Simulation summary

compound; method; remark; result
amorphous Ti0.85Hf0.15O2; r2SCAN+rVV10; "a learned potential made the glass; this method failed its lab check; its conductivities tend to be low"; Allen–Feldman κ at 600 K 1.30 W/m-K
amorphous Ti53Ta30Nb11Si6 oxide; r2SCAN+rVV10; "a learned potential made the glass; this method failed its lab check; its conductivities tend to be low"; Allen–Feldman κ at 600 K 1.05 W/m-K
amorphous Al0.88Si0.12OxNy (N/(N+O) = 0.16); r2SCAN+rVV10; "a learned potential made the glass; this method failed its lab check; its conductivities tend to be low"; Allen–Feldman κ at 600 K 1.76 W/m-K
amorphous Ti0.48Ta0.25Nb0.07Te0.2O2.16; r2SCAN+rVV10; "a learned potential made the glass; this method failed its lab check; its conductivities tend to be low"; Allen–Feldman κ at 600 K 0.927 W/m-K
amorphous Hf0.58Al0.42O1.79; r2SCAN+rVV10; "a learned potential made the glass; this method failed its lab check; its conductivities tend to be low"; Allen–Feldman κ at 600 K 1.10 W/m-K
amorphous Ti47La20Al18Nb15 oxide; r2SCAN+rVV10; "a learned potential made the glass; this method failed its lab check; its conductivities tend to be low"; Allen–Feldman κ at 600 K 1.07 W/m-K
amorphous Zn0.63Ga0.22Si0.15O1.26; r2SCAN+rVV10; "a learned potential made the glass; this method failed its lab check; its conductivities tend to be low"; "Allen–Feldman κ at 100 K 0.433 W/m-K; Allen–Feldman κ at 150 K 0.549 W/m-K; Allen–Feldman κ at 200 K 0.622 W/m-K; Allen–Feldman κ at 250 K 0.672 W/m-K; Allen–Feldman κ at 400 K 0.749 W/m-K; Allen–Feldman κ at 500 K 0.773 W/m-K"
amorphous Si36H27B21N16 at 2.011 g/cm³; r2SCAN+rVV10; "a learned potential made the glass; this method failed its lab check; its conductivities tend to be low"; Allen–Feldman κ at 600 K 0.723 W/m-K
amorphous Sn0.45Zn0.21Ga0.2Zr0.14O1.69; r2SCAN+rVV10; "a learned potential made the glass; this method failed its lab check; its conductivities tend to be low"; Allen–Feldman κ at 600 K 1.02 W/m-K
amorphous Al0.78La0.22O1.5; r2SCAN+rVV10; "a learned potential made the glass; this method failed its lab check; its conductivities tend to be low"; Allen–Feldman κ at 600 K 1.24 W/m-K
amorphous Al0.61La0.27Nb0.12O1.62; r2SCAN+rVV10; "a learned potential made the glass; this method failed its lab check; its conductivities tend to be low"; "Allen–Feldman κ at 100 K 0.410 W/m-K; Allen–Feldman κ at 150 K 0.599 W/m-K; Allen–Feldman κ at 200 K 0.741 W/m-K; Allen–Feldman κ at 250 K 0.845 W/m-K; Allen–Feldman κ at 400 K 1.02 W/m-K; Allen–Feldman κ at 500 K 1.07 W/m-K"
amorphous Si0.36Ca0.35Al0.29O1.505; r2SCAN+rVV10; "a learned potential made the glass; this method failed its lab check; its conductivities tend to be low"; Allen–Feldman κ at 600 K 1.08 W/m-K
amorphous Si50Al32Hf18 oxynitride with 50% N; r2SCAN+rVV10; "a learned potential made the glass; this method failed its lab check; its conductivities tend to be low"; Allen–Feldman κ at 600 K 1.15 W/m-K
amorphous Si37Te63; r2SCAN+rVV10; "a learned potential made the glass; this method failed its lab check; its conductivities tend to be low"; "Allen–Feldman κ at 100 K 0.107 W/m-K; Allen–Feldman κ at 150 K 0.114 W/m-K; Allen–Feldman κ at 200 K 0.118 W/m-K; Allen–Feldman κ at 250 K 0.120 W/m-K; Allen–Feldman κ at 400 K 0.123 W/m-K; Allen–Feldman κ at 500 K 0.124 W/m-K"
amorphous Si22Zr18Zn6Te54 oxide; r2SCAN+rVV10; "a learned potential made the glass; this method failed its lab check; its conductivities tend to be low"; "Allen–Feldman κ at 100 K 0.303 W/m-K; Allen–Feldman κ at 150 K 0.393 W/m-K; Allen–Feldman κ at 200 K 0.454 W/m-K; Allen–Feldman κ at 250 K 0.497 W/m-K; Allen–Feldman κ at 400 K 0.568 W/m-K; Allen–Feldman κ at 500 K 0.591 W/m-K"
amorphous SnO₂-In₂O₃-Al₂O₃ (molar ratio 65.8:20.8:13.4); r2SCAN+rVV10; "a learned potential made the glass; this method failed its lab check; its conductivities tend to be low"; "Allen–Feldman κ at 100 K 0.414 W/m-K; Allen–Feldman κ at 150 K 0.559 W/m-K; Allen–Feldman κ at 200 K 0.662 W/m-K; Allen–Feldman κ at 250 K 0.735 W/m-K; Allen–Feldman κ at 400 K 0.852 W/m-K; Allen–Feldman κ at 500 K 0.888 W/m-K"
amorphous Sb23Se39Te38; r2SCAN+rVV10; "a learned potential made the glass; this method failed its lab check; its conductivities tend to be low"; "Allen–Feldman κ at 100 K 0.140 W/m-K; Allen–Feldman κ at 150 K 0.146 W/m-K; Allen–Feldman κ at 200 K 0.148 W/m-K; Allen–Feldman κ at 250 K 0.149 W/m-K; Allen–Feldman κ at 400 K 0.151 W/m-K; Allen–Feldman κ at 500 K 0.151 W/m-K"
amorphous Hf0.88Zr0.12O2; r2SCAN+rVV10; "a learned potential made the glass; this method failed its lab check; its conductivities tend to be low"; Allen–Feldman κ at 600 K 1.04 W/m-K
amorphous Ge31In18S41Te10; r2SCAN+rVV10; "a learned potential made the glass; this method failed its lab check; its conductivities tend to be low"; Allen–Feldman κ at 600 K 0.230 W/m-K
amorphous Hf0.6La0.4OxNy (N/(N+O) = 0.46); r2SCAN+rVV10; "a learned potential made the glass; this method failed its lab check; its conductivities tend to be low"; "Allen–Feldman κ at 100 K 0.402 W/m-K; Allen–Feldman κ at 150 K 0.525 W/m-K; Allen–Feldman κ at 200 K 0.615 W/m-K; Allen–Feldman κ at 250 K 0.678 W/m-K; Allen–Feldman κ at 400 K 0.776 W/m-K; Allen–Feldman κ at 500 K 0.806 W/m-K"
amorphous Si0.54Na0.3B0.16O1.47; r2SCAN+rVV10; "a learned potential made the glass; this method failed its lab check; its conductivities tend to be low"; "Allen–Feldman κ at 100 K 0.377 W/m-K; Allen–Feldman κ at 150 K 0.501 W/m-K; Allen–Feldman κ at 200 K 0.585 W/m-K; Allen–Feldman κ at 250 K 0.646 W/m-K; Allen–Feldman κ at 400 K 0.756 W/m-K; Allen–Feldman κ at 500 K 0.798 W/m-K"
amorphous Hf0.53La0.38Zr0.09OxNy (N/(N+O) = 0.36); r2SCAN+rVV10; "a learned potential made the glass; this method failed its lab check; its conductivities tend to be low"; Allen–Feldman κ at 600 K 0.835 W/m-K
amorphous Ge17Se57Si14Te12; r2SCAN+rVV10; "a learned potential made the glass; this method failed its lab check; its conductivities tend to be low"; "Allen–Feldman κ at 100 K 0.118 W/m-K; Allen–Feldman κ at 150 K 0.125 W/m-K; Allen–Feldman κ at 200 K 0.128 W/m-K; Allen–Feldman κ at 250 K 0.130 W/m-K; Allen–Feldman κ at 400 K 0.132 W/m-K; Allen–Feldman κ at 500 K 0.133 W/m-K"
amorphous Y55Hf45 oxynitride with 27% N; r2SCAN+rVV10; "a learned potential made the glass; this method failed its lab check; its conductivities tend to be low"; "Allen–Feldman κ at 100 K 0.437 W/m-K; Allen–Feldman κ at 150 K 0.586 W/m-K; Allen–Feldman κ at 200 K 0.693 W/m-K; Allen–Feldman κ at 250 K 0.766 W/m-K; Allen–Feldman κ at 400 K 0.880 W/m-K; Allen–Feldman κ at 500 K 0.914 W/m-K"